[harmonic transition-state theory on optB88-vdW//rev-vdW-DF2] cyclo[C(CC)CCH(O)CCHCH]* → cyclo[CCCH(O)CCHCH]* + C2* on the Mo(111) surface (remark: the same calculation in rev-vdW-DF2 missed its lab check on barriers; the saddle has no imaginary mode on a rigid slab; the barrier may be too low, as DFT didn't follow the whole path): log10 k_f(200 °C) in s⁻¹ = 3.6, log10 k_f(300 °C) in s⁻¹ = 5.3, log10 k_f(400 °C) in s⁻¹ = 6.4, log10 k_b (s⁻¹ per site, unit coverages) at 300 °C = 4.9
[r2SCAN with spin–orbit coupling] Ni₄Au₂Si₇ (C2/m), relaxed using the r2SCAN functional, b the shortest axis and a the longest: mean Fermi velocity v_F = 8.30 ×10⁵ m/s
[GGA-PBEsol] Pt adatom on Pt(110): shortest distance to an Pt atom at the most stable adsorption site = 2.62 Å, vertical distance above the outermost atom of the clean surface, at the minimum-energy site = 1.23 Å, Bader charge at the preferred adsorption site = -0.08 e, adatom local spin magnetic moment, magnitude, by Hirshfeld analysis at the energetically most favorable site = 0.00 μ_B
[r2SCAN+rVV10] fluorinated wurtzite ZnO (101̄0) surface with an F coverage of 11.9 nm⁻², reaction Zn* + 2 F* + 2 HCl(g) → Zn vacancy + ZnCl2(g) + 2 HF(g) at a top Zn atom (originally bonded to 4 F and 1 O), lateral cell area of 1.34 nm² (remark: this method missed its lab check on which materials etch; the surface is metastable, as it has a lower form): overall reaction energy per removed atom = 1.45 eV
[r²SCAN] moly disilicide (I4/mmm), point defect Pd_Si (remark: not checked against measurements): ΔE_f relative to the most stable Pd site (Mo-rich limit set by E_f = 0 for a native defect) = 0.00 eV, ΔE_f relative to the most stable Pd site (Si-rich limit set by E_f = 0 for a native defect) = 5.18 eV, defect formation energy relative to the lowest-energy Pd site, with chemical potentials halfway between their extremes = 0.75 eV
[r2SCAN ΔSCF on r2SCAN+rVV10 geometries] pristine tungsten (110) substrate, surface W atom (bonded to 10 W, and to Si of the adsorbate; level with the adsorbate-free surface's top heavy atom) beside reacted SiMe2(NMe2)2 (split into C5H15N2Si (on W) and CH3 (on W)), adsorption density 0.88 nm⁻² (remark: its lab check passed, but had no case like this; other products may be lower): W 4f7/2 core-electron binding energy (CEBE) from E_F on a scale anchored to one measured line = 30.92 eV, W 4f7/2 core-level shift with respect to the substrate line = -0.47 eV, initial-state component of the W 4f7/2 binding energy shift with respect to the substrate line = -0.37 eV, core-hole screening contribution to the W 4f7/2 BE shift relative to the substrate signal = -0.10 eV
[transition-state theory on r2SCAN+rVV10] bare TiN(100) surface, reaction Ru(dmbd)(CO)3 → Ru(dmbd)(CO)2* + CO* (Ru(dmbd)(CO)3 = tricarbonyl(2,3-dimethylbutadiene)ruthenium) at a full inhibitor layer of butanethiol (bound by BuSH → C4H9S* + ½ H2; 5.6 per nm²), 10 Pa gas pressure, 1.78 nm² cell (remark: not checked against measurements; from a constrained structure, not a true saddle; its electronic state is in doubt; the final products' energy is unknown; the inhibitors move aside, over an unknown barrier; the reference layer relaxed to a lower form; with estimated vibrations): log10 of the net turnover frequency in s⁻¹ at 150 °C, neglecting competing reactions = -70.0, log10 of the net turnover frequency in s⁻¹ at 250 °C, neglecting competing reactions = -57.2, log10 of the net turnover frequency in s⁻¹ at 350 °C, neglecting competing reactions = -48.4
[HISS] indium gallium zinc oxide (P2/m), (v_O–Sn_Ga) defect complex, ordered cation arrangement, at the O site with 1 Ga and 3 In nearest neighbours, mean distance 2.15 Å, net magnetization 0 μB in charge state +3 and 1 μB in charge state +2, metastable structure in charge state +2 (remark: one charge is never the lowest (negative U); the pair isn't bound at some charges; such values missed their lab check): vertical photoionization energy for electron emission from charge state +2 = 3.44 eV, vertical emission energy for radiative hole capture at charge state +2 = 0.61 eV
[GGA-PBEsol] low-cristobalite SiO₂(101) (single-silanol coverage: 4.9 nm⁻²), band of the bend of OH bonded to Si (the 3rd highest in wavenumber of 3 such; one mode per cell) at the reacting site after the step O-SiH2I* + H2O → O-SiH2(OH)* + HI (earlier: SiH2I2 binds at O-H and loses I as HI), lateral cell size 1.6 nm² (remark: not checked against measurements; the product may have lower forms): out-of-plane IR intensity per cell = 18 km/mol
[r²SCAN] MoN (Pnma), W migration by the vacancy mechanism, on Mo's site, paired with a vacancy of Mo, axes b < c < a (remark: not checked against measurements; the perfect host can distort, which makes this less sure; activation energies built on it missed their lab check): diffusion barrier along [100] = 2.68 eV, E_m (3D), upper bound = 3.01 eV, highest transition-state energy among the impurity hops, referenced to the ground-state impurity–vacancy complex = 2.57 eV
[rev-vdW-DF2] the reaction CH2NH* → CH2N* + H* on Si/Ti-terminated C54-TiSi2(131) (axes a < b < c) (remark: not checked against measurements): reaction energy for separately adsorbed reactants and products = -0.23 eV
[HSE06 (relaxed in HSE06)] interstitial oxygen in amorphous indium gallium oxide (In:Ga = 2:1), site hosting a peroxide anion at net defect charge 0, cation–O distances 1.90 Å (Ga) and 2.28 Å (In) for one atom, 1.89 Å (Ga) and 2.48 Å (In) for the other, electron chemical potential at the CBM, ½O₂ reference state (remark: a learned potential made the glass; not checked against measurements, and a related check on crystals missed; one site in one model; the glass itself moved as HSE06 relaxed it): formation energy in charge state 0 = 0.92 eV, formation energy in charge state -2 = -0.53 eV
[r2SCAN+rVV10//rev-vdW-DF2] reaction Ni(acac)2(g) + SiH2Cl2(g) → NiSi(s) + 3 C2H2(g) + 4 CO(g) + 4 H2(g) + 2 HCl(g), acac: acetylacetonate (remark: this method missed its lab check, putting depositions too far uphill): ΔE_el for the reaction = 15.11 eV, thermodynamic driving force as ΔG of reaction at 200 °C, each gas at 1 bar = 6.07 eV, thermodynamic driving force as ΔG of reaction at 300 °C, each gas at 1 bar = 4.48 eV, thermodynamic driving force as ΔG of reaction at 400 °C, each gas at 1 bar = 2.89 eV
[r2SCAN-D4//ωB97X-D3(BJ)] gas-phase dissociative electron attachment e⁻ + Nb(NtBu)F → Nb(NtBu) + F⁻ (remark: not checked against measurements): 0 K thermochemical limit for the reaction = 2.71 eV
[r²SCAN] C substituting for Si at the Σ3 (112)[11̄0] symmetric tilt boundary in fluorite CoSi₂, one segregated atom for every 1.04 nm² of boundary (remark: not checked against measurements; may not be fully relaxed; the fracture surfaces are metastable): ΔW_sep per solute atom (Rice-Wang), as-cleaved solute site, negative for embrittlement = -0.56 eV, change in the Griffith work of interfacial separation due to the solute (solute left at the site where cleavage finds it) = -0.09 J m⁻², E_seg^FS (substitutional in bulk CoSi₂ → as-cleaved surface site, negative = bound) = -1.44 eV
[HSE] hexagonal lanthanum(III) oxide (P3̄m1), point defect Mn_La, lowest-energy structure taken separately for each charge (remark: not checked against measurements): relaxation volume at charge -1, Fermi level at the top of the valence band = -1.2 Å^3, ΔV_rel (q = -1, E_F = E_C) = -2.0 Å^3
[r2SCAN+rVV10] otherwise H-passivated Si(110) surface, reaction C2H2(g) → C2H2* (addition to dangling bonds; one C atom bonds to each site) at two top atoms that surface each other across a trough (bare Si and bare Si), 1.25 nm² slab cell: zero-point vibrational energy (ZPVE) correction to the barrier height, measured from the adsorbed state = -0.02 eV, ZPE correction to the apparent activation barrier, measured from the separated reactants = -0.01 eV, zero-point correction to E_ads before reaction = 0.01 eV, zero-point energy correction to the reaction energy from the separated reactants to the product = 0.14 eV
[rev-vdW-DF2 on r2SCAN+rVV10 geometries] hydrogenated amorphous silicon carbonitride (a-SiCN:H, 39 at.% H, Si₃₆N₂₂C₂₈H₅₄ cell), reaction Si-CH3 + NH3 → Si-NH2 + CH4 of one molecule with one Si-CH3 bond, for one 1.86 Å Si–C bond selected for low transition-state energy, attacked Si coordinated by 2 N and 2 C, leaving C by 3 H and 1 Si, at 110°, 111° and 112° to the breaking bond (remark: the same calculation in r2SCAN+rVV10 missed its lab check on reaction energies; the glass is a bond-switching model): overall reaction energy from the separated molecule and glass to the reacted glass and gaseous by-product (negative if exothermic) = -0.63 eV
[r2SCAN-D4//ωB97X-D3(BJ)] gas-phase dissociation Ru(EtCp)Me(CO)2 → RuMe(CO)2 + EtCp (remark: not checked against measurements): bond strength (BDE, 0 K) = 4.04 eV
[transition-state theory on optB88-vdW//r2SCAN+rVV10] amorphous Al₂O₃ with 7.2 OH/nm², reaction O-[C4H12NSi]* + AlMe2(OiPr) → O-AlMe(OiPr)* + [C4H12NSi]Me (AlMe2(OiPr) = isopropoxodimethylaluminium) at a full inhibitor layer of bis(dimethylamino)dimethylsilane (bound by SiMe2(NMe2)2 + H* → SiC4H12N* + C2H7N; 1.8 per nm²), less one molecule per cell,, 10 Pa gas pressure, 1.11 nm² cell (remark: not checked against measurements; from a constrained structure, not a true saddle; one patch of a glass that a learned potential made; other bonds change too; the slab has a lower form; with estimated vibrations): log10 of the net turnover frequency in s⁻¹ at 150 °C, neglecting competing reactions = -8.2, log10 of the net turnover frequency in s⁻¹ at 250 °C, neglecting competing reactions = -4.1, log10 of the net turnover frequency in s⁻¹ at 350 °C, neglecting competing reactions = -1.4
[ωB97M-V/C-PCM//B3LYP-D4] acetic acid attack in water that cleaves the Si–O bond of a Si(OH)₂F-OSiH₃ cluster used to model SiO₂, extra explicit waters: 3, etchant: 1 M, mechanism: associative (remark: this method missed its lab check): Gibbs free energy of the reactant complex relative to the separated reactants at 25 °C = 14.2 kJ mol⁻¹, free energy of intermediate 1 (adduct) at 25 °C with respect to the separated reactants = 55.6 kJ mol⁻¹, Gibbs free energy of the second intermediate (adduct) relative to the separated reactants at 25 °C = 69.2 kJ mol⁻¹, Gibbs free energy change from the isolated reactants to transition state 3 (silicon–oxygen bond scission) at 25 °C = 78.3 kJ mol⁻¹, ΔG_PC relative to isolated reactants (T = 25 °C) = 47.8 kJ mol⁻¹
[RPBE//rev-vdW-DF2] reaction Ta((CH3)3CN)(N(CH3)2)* → Ta(N(CH3)2)* + (CH3)3CN* on Si-terminated TaSi2(10-12) (remark: this method puts whole depositions too far uphill): reaction energy for separately adsorbed reactants and products = 0.34 eV
[HSE06 on r2SCAN geometries] amorphous In-Ga-Zn-O (In:Ga:Zn = 2:1:1), O atom (bonded to 2 In, 1 Ga and 1 Zn; 3.01 Å from the defect) at interstitial H (charge +1; as a hydroxyl; nearest metals In at 2.5 Å, Ga at 2.7 Å, In at 2.7 Å, In at 2.8 Å and In at 3.1 Å) (remark: such values missed their lab check; a learned potential made the glass): ¹⁷O NMR quadrupolar coupling parameter C_Q = -3.90 MHz
[dielectric-dependent range-separated hybrid r2SCAN] C atom at an interstitial site inside a suspended 1T-SnS₂ monolayer (remark: the same atoms are lower as another defect; a charge is only barely stable; such values missed their lab check): transition level ε(-1/-2) measured from the VBM = 3.51 eV, transition level ε(-1/-2) measured down from the CBM = 0.08 eV, (-1/-2) charge transition level relative to the vacuum level = -4.52 eV